* ScCo deposited on O-terminated diamond(100): r2SCAN meta-GGA energy per unit interface area -5.64 J m⁻²
* IrSi deposited on Si(111), with segregated B: r2SCAN meta-GGA energy per unit interface area 1.12 J m⁻²
* ZrSi2 deposited on BeTe(110): r2SCAN meta-GGA energy per unit interface area 0.72 J m⁻²
* LaB6 deposited on InGaP2(110): r2SCAN meta-GGA energy per unit interface area 0.83 J m⁻²
* IrO2 on SiGe(001): r2SCAN meta-GGA energy per unit interface area -3.68 J m⁻²
* ZrB12 on 3C-SiC(110): r2SCAN meta-GGA energy per unit interface area 2.15 J m⁻²
* WC deposited on GaAs(110): r2SCAN meta-GGA energy per unit interface area 2.65 J m⁻²
* Ga deposited on diamond(100): r2SCAN meta-GGA energy per unit interface area 3.83 J m⁻²